First-principles data

With hybrid DFT (HSE06), we obtain for melilite-type Ba₂ZnGe₂O₇ a volume of 16 Å³/atom. With DFT (r2SCAN), we obtain for Dy₂Hg₃Sn₃ [Pmmm] a volume of 24 Å³/atom.